According to DFT-r2SCAN, eta2-AlCu has a lattice constant a of 11.98 Å, a lattice constant b of 4.065 Å and a lattice constant c of 6.849 Å.

According to DFT-HSE06, the (010) surface of VMo2 in Cmcm (6.5 Å film) (remark: doubtful: it includes the strain energy of another functional's geometry) has a surface energy of 3.44 J/m2.

According to optB88-vdW, a neutral S vacancy (site 1 of 2) in Hf3 S5 Te1 in P31m (27-atom supercell, referenced to the pure elements) (remark: doubtful: it includes the strain energy of another functional's geometry) has a formation energy of 4.22 eV.

At the GAM level, the (100) surface of Na2Tl3Br5 in C2/m (12.7 Å film) shows an electron affinity of 2.92 eV.

At the DFT-r2SCAN level, Al1 Mg4 Sc5 in P4/mmm shows a volume of 22.4 Å³/atom.

According to DFT-HSE06, R-niobium pentoxide has a lattice constant a of 12.83 Å, a lattice constant b of 3.814 Å and a lattice constant c of 3.977 Å.

At the DFT (LDA) level, a neutral Ge vacancy (site 1 of 3) in SiGe in P-6m2 (36-atom cell) shows a largest spin moment on one atom of 0.001 μB.

According to DFT-HSE06, Ge4 Si3 Ta1 in P-43m has a density of states within about 0.4 eV of the Fermi level of 0.328 states/eV per atom.

At the DFT-HSE06 level, Ir2 Rh1 in I4_1/amd shows a calculated band gap of 0.00 eV.

According to rMS-RPBEl, Mo2 Si4 Ta1 in Amm2 (remark: doubtful: it includes the strain energy of another functional's geometry) has a formation energy of -0.39 eV/atom.

According to DFT-r2SCAN, the (001) facet of lithium superoxide in Pa-3 (d_slab = 9.6 Å) (remark: doubtful) has a shortest distance between two atoms of 1.315 Å.

According to WC, Pd incorporated on the Ge sublattice in hexagonal germanium dioxide (1/9 substitution) has a net spin moment of the cell of 2 μB and a largest spin moment on one atom of 0.813 μB.

At the DFT-r2SCAN level, the (010) facet of ordered Sn0.5Si0.5O2 in Cmmm (d_slab = 12.9 Å) shows an ionization potential of 7.56 eV.

According to PET-OMAD-S (machine-learned potential), CdHg5S2Se4 in P1 has a bulk modulus of 52 GPa.

At the DFT-PBEsol level, a neutral Rb vacancy in Ag1 I2 Rb1 in I-4m2 (36-atom supercell, referenced to the pure elements) shows a formation energy of 3.29 eV.

At the DFT-r2SCAN level, Be substituting for Si (site 2 of 2) in FeSi2 in Cmce (1 in 16) shows a substitution energy of 1.26 eV.

According to DFT-r2SCAN, the (100) facet of Cd1 Cl2 F2 Rb2 in I4/mmm (d_slab = 4.6 Å) has an ionization potential of 6.61 eV.

According to DFT-r2SCAN, the (010) surface of Sc5BiTe4 in Immm (11.7 Å film) has a work function of 3.51 eV.

At the DFT (LDA) level, Co2Ni3Pt5Cu6 in P1 (remark: doubtful: it includes the strain energy of another functional's geometry) shows a formation energy of 0.05 eV/atom.

According to DFT (LDA), As10 In11 Sb2 Zn1 in Fmm2 (remark: doubtful) has a largest spin moment on one atom of 0.001 μB.

According to DFT-PBEsol, the (101) facet of Br2 Cl4 Rb2 V1 in I4/mmm (d_slab = 11.5 Å) has a magnetic moment of 0.11 μB/atom.

At the DFT-HSE06 level, ordered Ta0.5Nb1.5S5 in P1 shows a calculated band gap of 0.90 eV.

At the DFT-r2SCAN level, a neutral Ga-on-In antisite in Al1 Ga1 In1 Sb3 in Cm (calculated in a cell of 36 atoms) shows a calculated widest gap near the Fermi level of 0.624 eV and a calculated gap between filled and empty levels of 0.624 eV.

At the DFT-HSE06 level, Ti incorporated on the As sublattice (3-fold site) in arsenic triselenide in C2/m (1/12 substitution) (remark: doubtful) shows a calculated widest gap near the Fermi level of 1.068 eV. Measurements on undoped As2Se3 (phase not stated) find an optical gap of 1.78 eV (single crystal, 298 K, photon energy where absorption coefficient is 100 cm-1).